[PBEsol] RhMn2NiSe8 (rhodium manganese nickel selenide) [C2/m] (remark: not the ground state; doubtful: it includes the strain energy of another functional's geometry): enthalpy of mixing ΔH_mix from the P-3m1 end members RhNi3Se8 and RhMn3Se8 = 17.79 meV per atom